With r²SCAN+rVV10, we obtain for CoSi2(111) with a Pb(001) overlayer a work of separation of 1.69 J/m², a work of adhesion (at most twice the metal's surface energy) of 0.93 J/m², a contact angle of 0 degrees and a spacing of 2.13 Å.
With r²SCAN+rVV10, we obtain for I4/mcm Ta2Ni(101) on I-42d CuGaS2(101) (remark: this method failed a lab check: work of separation) a work of separation of 2.68 J/m².